formula; symmetry; case; functional; remark; result
NbO₆Pb₂Y; No. 12; using the Pb₂LaNbO₆ cell parameters; M06-SX; -; "calculated min. direct gap 3.867 eV; median energy of optical excitations 7.220 eV"
C₈H₁₆N₂O₈S₂; No. 2; at p = 3 GPa; rVV10; doubtful: the cell isn't fully relaxed; calculated min. direct gap 2.925 eV
ordered Mg₀.₅Zn₀.₅Se₀.₅Te₀.₅; No. 160; -; PBEsol0; -; calculated min. direct gap 2.051 eV
BaNa₂S₃SeSi; No. 1; -; SG4; -; calculated min. direct gap 2.677 eV